1. VTiP2 [P-3m1]: r²SCAN mean Bader charge (Ti) 1.52 e, mean Bader charge (V) 1.25 e, mean Bader charge (P) -1.38 e
2. CaSbO3 [R3]: r²SCAN mean Bader charge (Ca) 1.60 e, mean Bader charge (Sb) 2.47 e, mean Bader charge (O) -1.36 e
3. C8H4Br6 [P21/c]: r²SCAN+rVV10 mean Bader charge (C) -0.01 e, mean Bader charge (H) 0.08 e, mean Bader charge (Br) -0.04 e
4. LaYAs2 [P4/mmm]: r²SCAN+rVV10 mean Bader charge (La) 1.65 e, mean Bader charge (Y) 1.84 e, mean Bader charge (As) -1.75 e
5. FeHf6Sb2 [P-62m]: r²SCAN mean Bader charge (Hf) 0.96 e, mean Bader charge (Fe) -2.10 e, mean Bader charge (Sb) -1.82 e
6. TaMgTeO6 [P-31c]: r²SCAN mean Bader charge (Mg) 1.79 e, mean Bader charge (Ta) 2.95 e, mean Bader charge (Te) 2.86 e, mean Bader charge (O) -1.27 e
7. TiSc5P6 [C2/m]: r²SCAN mean Bader charge (Sc) 1.69 e, mean Bader charge (Ti) 1.64 e, mean Bader charge (P) -1.68 e
8. Y2Ir2Al [C2/c]: r²SCAN mean Bader charge (Y) 1.69 e, mean Bader charge (Ir) -2.43 e, mean Bader charge (Al) 1.48 e
9. C14H8AuFeN7 [C2/m]: r²SCAN+rVV10 mean Bader charge (Fe) 1.35 e, mean Bader charge (Au) 0.29 e, mean Bader charge (C) 0.41 e, mean Bader charge (N) -1.15 e, mean Bader charge (H) 0.08 e
10. InHg2TlCl4 [P1]: r²SCAN+rVV10 mean Bader charge (Tl) 0.72 e, mean Bader charge (Hg) 0.05 e, mean Bader charge (In) 1.66 e, mean Bader charge (Cl) -0.62 e
11. UInCsBr6 [P-31c]: r²SCAN+U mean Bader charge (Cs) 0.89 e, mean Bader charge (In) 0.78 e, mean Bader charge (U) 2.26 e, mean Bader charge (Br) -0.65 e
12. Mg4CaS5 [C2/m]: r²SCAN mean Bader charge (Ca) 1.49 e, mean Bader charge (Mg) 1.71 e, mean Bader charge (S) -1.67 e
13. AlZn2Ca [Cmcm]: r²SCAN mean Bader charge (Ca) 1.34 e, mean Bader charge (Zn) -0.72 e, mean Bader charge (Al) 0.10 e
14. BaCdI4 [I41/amd]: r²SCAN+rVV10 mean Bader charge (Ba) 1.53 e, mean Bader charge (Cd) 0.85 e, mean Bader charge (I) -0.59 e
15. Rh6TiGe [P4/mmm]: r²SCAN mean Bader charge (Ti) 1.57 e, mean Bader charge (Rh) -0.34 e, mean Bader charge (Ge) 0.49 e
16. Al4Co3Fe [P4/mmm]: r²SCAN mean Bader charge (Fe) -1.38 e, mean Bader charge (Co) -2.08 e, mean Bader charge (Al) 1.91 e
17. GaRh2Fe4Si [P-4m2]: r²SCAN mean Bader charge (Fe) 0.30 e, mean Bader charge (Rh) -0.91 e, mean Bader charge (Ga) 0.30 e, mean Bader charge (Si) 0.32 e
18. C18H20MnN4O6S2 [P-1]: r²SCAN+rVV10 mean Bader charge (N) -1.41 e, mean Bader charge (H) 0.21 e, mean Bader charge (Mn) 1.61 e, mean Bader charge (C) 0.39 e, mean Bader charge (O) -1.27 e, mean Bader charge (S) 0.19 e
19. monoclinic NaSbS2 [C2/c]: r²SCAN mean Bader charge (Na) 0.87 e, mean Bader charge (Sb) 1.24 e, mean Bader charge (S) -1.05 e
20. C18H16N4Pt [C2/c]: r²SCAN+rVV10 mean Bader charge (N) -1.35 e, mean Bader charge (H) 0.08 e, mean Bader charge (Pt) 0.79 e, mean Bader charge (C) 0.19 e
21. C15H12O5 [P-1]: r²SCAN+rVV10 mean Bader charge (C) 0.31 e, mean Bader charge (H) 0.11 e, mean Bader charge (O) -1.19 e
22. Ru2NbZr [P4/mmm]: r²SCAN mean Bader charge (Zr) 1.52 e, mean Bader charge (Nb) 1.16 e, mean Bader charge (Ru) -1.34 e
23. Sn2SrF6 [C2/c]: r²SCAN mean Bader charge (Sr) 1.76 e, mean Bader charge (Sn) 1.56 e, mean Bader charge (F) -0.81 e
24. C26H34I2N6Ni [P-1]: r²SCAN+rVV10 mean Bader charge (N) -0.57 e, mean Bader charge (H) 0.04 e, mean Bader charge (Ni) 0.54 e, mean Bader charge (C) 0.09 e, mean Bader charge (I) -0.43 e
25. InBe2NaF8 [C2/m]: r²SCAN mean Bader charge (Na) 0.92 e, mean Bader charge (Be) 1.78 e, mean Bader charge (In) 2.24 e, mean Bader charge (F) -0.84 e
26. PdNb2Ti6 [P-1]: r²SCAN mean Bader charge (Ti) 0.62 e, mean Bader charge (Nb) -0.94 e, mean Bader charge (Pd) -1.85 e
27. Ni4TmB [P6/mmm]: r²SCAN mean Bader charge (Tm) 1.64 e, mean Bader charge (Ni) -0.33 e, mean Bader charge (B) -0.32 e
28. Al5CoCr [P4/mmm]: r²SCAN mean Bader charge (Cr) 0.12 e, mean Bader charge (Co) -3.99 e, mean Bader charge (Al) 0.77 e
29. Ga7Ca2Ge [P-4m2]: r²SCAN mean Bader charge (Ca) 1.42 e, mean Bader charge (Ga) -0.33 e, mean Bader charge (Ge) -0.55 e
30. Sr2MnIrO6 [I4/m]: r²SCAN+U mean Bader charge (Sr) 1.63 e, mean Bader charge (Mn) 1.83 e, mean Bader charge (Ir) 2.02 e, mean Bader charge (O) -1.19 e
31. face-centered cubic Ru: r²SCAN mean Bader charge (Ru) 0.00 e
32. Nd7S6Cl9 [P2/c]: r²SCAN+rVV10 mean Bader charge (Nd) 2.06 e, mean Bader charge (S) -1.25 e, mean Bader charge (Cl) -0.77 e